compound  case  method  remark  result
amorphous InGaZnO4 generated with a cooling rate of 3 K/ps  In atom (bonded to 6 O; 3.92 Å from the defect) at an O vacancy (charge +2; the missing O was bonded to 3 In; nearest metals In at 1.9 Å, In at 2.3 Å, In at 2.3 Å, Ga at 3.0 Å and Ga at 3.5 Å)  DFT-r2SCAN  such values missed their lab check, which had only other elements; a learned potential made the glass; the sign means little, as η is near 1  QCC C_Q for In-115 -201 MHz; η_Q 0.96
dried amorphous SiO2, with strained, exposed Si and 1.4 free OH per nm²  surface Si atom (bonded to 3 O, and to O of the adsorbate; 1.3 Å below the adsorbate-free surface's top heavy atom) beside reacted AlMe2(OiPr) (inserted into a surface Si-O bond), coverage 0.69 per nm²  r²SCAN ΔSCF on r²SCAN+rVV10 geometries  its lab check passed, but had no case like this; one small patch, and a learned potential made the glass; the surface is metastable, as it has a lower form; other products may be lower  Si 2p3/2 core ionization energy (relative to the vacuum level of the surface with no adsorbate, calibrated using one experimental peak) 109.39 eV; XPS chemical shift of Si 2p3/2 from the substrate component 0.58 eV; Si 2p3/2 CLS in the initial-state approximation, relative to the substrate peak 0.66 eV; final-state term of ΔE_B(Si 2p3/2) relative to the substrate peak -0.08 eV